## Sc6Te5 [C2/m]
PET-OMat-S (machine-learned potential) results
atomic volume: 26 Å3/atom

## Al3Ga2InSb2P4 [P1]
HSE06 results
remark: doubtful: it includes the strain energy of another functional's geometry
energy relative to the composition-weighted average of InGa2Al3Sb6 and InGa2Al3P6 in their R3 forms: 42.78 meV/atom

## Y3RuO7 [C2221], Lu substituting for Y (6-fold site), 1 in 12
r2SCAN results
remark: not the ground state
net magnetic moment of the simulation cell (spin only): 12 Bohr magnetons
highest spin moment of any atom: 1.781 Bohr magnetons

## SnMgP, (10-11)-oriented film, about 8 Å thick (on the ordered crystal's own axes), with Pb for the outermost Sn
PBEsol results
work function Φ: 4.0 eV

## (100) Al2Ru3B2 surface [Cmmm], 6.0 Å film
PET-MAD-S 1.6 (machine-learned potential) results
surface energy σ: 2.6 J/m^2

## RhRuHf2 [Fm-3m]
r2SCAN+SOC results
D(E) averaged from about 0.4 eV below to about 0.4 eV above E_F: 0.700 states/eV per atom

## ScAsS [P4/nmm]
LDA results
remark: doubtful: it includes the strain energy of another functional's geometry
E_f: -1.5 eV atom⁻¹

## BaLa2Co [R-3m], (11-20) surface, 8.1 Å film
r2SCAN results
work function Φ: 2.5 eV

## iron monoboride (FeB) [I41/amd]
PBEsol results
lattice parameter a: 2.899 angstrom
lattice constant c: 14.84 angstrom
mass density: 7.100 g/cm3
average nearest-neighbour interatomic distance: 1.954 angstrom
average distance from Fe to its 7 nearest neighbors: 2.126 angstrom
experiment: FeB (Pnma): density = 6.71 g/cm³ (X-ray density)

## calcium metavanadate (CaV2O6) [C2/m], substitutional Ir on the vanadium site (Ir_V), 1 in 6
HSE06 results
calculated HOMO-LUMO energy gap ΔE_HL: 2.091 eV

## Ti4Pt4AlInSb2 [I-4]
MS0 results
atomic volume: 19 Å3/atom

## Cu5Sb, (010)-oriented film, about 8 Å thick
r2SCAN results
remark: doubtful
D(E) averaged from about 0.2 eV below to about 0.2 eV above E_F: 0.211 states/eV per atom

## NiK2Cl4 [I4/mmm]
HSE06 results
highest spin moment of any atom: 1.746 Bohr magnetons

## cubic rhenium trioxide, substitutional P on the O site (PO), 1 in 24
r2SCAN results
remark: doubtful
substitution energy E_sub: 4.8 eV

## (010) AlGa3Pt2Sc2 surface [Cm], 8.4 Å film
PBEsol results
surface energy σ: 1.7 J/m^2

## Y2Fe2CSn2 [C2/m], substitutional Ru on the Fe site (RuFe), 1 in 8
HSE12s results
D(E) averaged from about 0.4 eV below to about 0.4 eV above E_F: 0.393 states/eV per atom